Task: estimate the PET-OMat-S (machine-learned potential) result for HfCo₄Ge₃ in No. 139.
Answer: lowest q = 0 optical phonon frequency ν_opt (minus sign if imaginary) 96.53 cm^-1